Computed values

r2SCAN+rVV10 run on Cl12Rh2Tl5 (space group No. 12) finished: magnitude of the Rh spin magnetic moment with spin-orbit coupling = 0.18 Bohr magnetons
r2SCAN+rVV10 run on BeK2P2Rb2 (space group No. 166) finished: average QTAIM charge of Rb = 0.73 e, average QTAIM charge of K = 0.75 e, average QTAIM charge of Be = 1.50 e, average QTAIM charge of P = -2.23 e
r2SCAN+rVV10 run on C11H11NO4 (space group No. 4) finished: formation energy per atom = -0.35 eV/atom
r2SCAN+rVV10 run on InSn4Te5 (space group No. 166) finished: imaginary dielectric function ε_2 (interband only) at 0.5 eV = 48, imaginary dielectric function ε_2 (interband only) at 0.75 eV = 23, imaginary dielectric function ε_2 (interband only) at 1 eV = 17, imaginary dielectric function ε_2 (interband only) at 1.25 eV = 29, imaginary dielectric function ε_2 (interband only) at 1.5 eV = 47, imaginary dielectric function ε_2 (interband only) at 2 eV = 49
r2SCAN+rVV10 run on CsBrF (space group I4/mmm) finished: electron effective mass = 2.10 m_e
r2SCAN+rVV10 shifted to the HSE06 gap run on AsBr6K2Li (space group No. 148) finished: refractive index for 589 nm light polarised normal to the c axis = 2.24, refractive index along the c axis at 589 nm = 2.25
r2SCAN run on V3PdN (space group Pm-3m) (remark: metallic, and in good metals electrons carry most of the heat) finished: electronic thermal conductivity at room temperature from the Wiedemann–Franz law (PBEsol) = 24 W/mK, Pugh's ratio B/G = 1.63, longitudinal sound velocity v_L = 7.15 km/s, shear wave velocity = 4.15 km/s, average sound velocity = 4.61 km/s, θ_Debye = 594 K, minimal lattice thermal conductivity (k_min) = 1.6 W/mK
r2SCAN+rVV10 run on Br2GeY2 (space group No. 166) finished: pressure derivative of the band gap = -65.0 meV/GPa, computed band-gap deformation potential dE_g/d ln V = 1.67 eV, computed hydrostatic deformation potential of the lowest direct gap (dE/d ln V) = 1.05 eV, bulk modulus (K) = 25.8 GPa
r2SCAN run on Cr3FeV4 (space group No. 123) finished: real part of the dielectric constant at a wavelength of 633 nm = 11, imaginary part of the dielectric constant at a wavelength of 633 nm = 26
r2SCAN run on BiCu5Sc12 (space group No. 71) finished: Fermi-level DOS projected onto Sc 3d orbitals (per eV per Sc atom) = 0.79, Fermi-level DOS projected onto Cu 3d orbitals (per eV per Cu atom) = 0.092, Fermi-level DOS projected onto Bi 6s orbitals (per eV per Bi atom) = 0.012, Fermi-level DOS projected onto Bi 6p orbitals (per eV per Bi atom) = 0.079
r2SCAN run on Ba2In3Mg4Zn (space group No. 115) finished: formation energy per atom = -0.30 eV/atom
r2SCAN+rVV10 run on C16H13Cl3N2O3S (space group P-1) finished: average QTAIM charge of C = 0.32 e, average QTAIM charge of H = 0.09 e, average QTAIM charge of O = -1.19 e, average QTAIM charge of N = -1.29 e, average QTAIM charge of S = 0.32 e, average QTAIM charge of Cl = -0.17 e
r2SCAN shifted to the HSE06 gap run on BaF8PbZn2 (space group No. 82) finished: direct optical absorption onset E_onset at 1 μm⁻¹ = 6.56 eV, computed absorption threshold measured from the band-gap energy = 0.02 eV, direct optical absorption onset E_onset at 10 μm⁻¹ = 6.76 eV, direct contribution to the absorption coefficient at 589 nm = 0.00 per μm, ideal solar cell efficiency for a 0.5 μm thick absorber with direct absorption only = 0.0 %
r2SCAN+rVV10 shifted to the HSE06 gap run on Br2CsFHg (space group No. 11) finished: principal refractive index at 589 nm (axis inclined 37° to c) = 1.84, RI at 589 nm (vibration direction 51° from a) = 1.98, n (E ∥ b, λ = 589 nm) = 1.98
r2SCAN run on LiO4PRb2 (space group No. 36) finished: effective mass of electrons along the crystallographic b axis = 0.42 m_e, electron effective mass along a = 0.50 m_e, effective electron mass in the c direction = 0.51 m_e
r2SCAN run on CaGa4Ir (space group No. 51) finished: volume-normalised absorption cross-section of a small spherical particle in water over 400–700 nm = 9.7 μm²/μm³, volume-normalised absorption cross-section of a small spherical particle in water over 700–1350 nm = 4.3 μm²/μm³